First-principles data

Formula, Symmetry, Functional, Lowest plasmon energy (best-conducting or mean polarization) [eV]
SrMgBiSb, P4/nmm, "r2SCAN, for the best-conducting or the mean polarisation", 1.83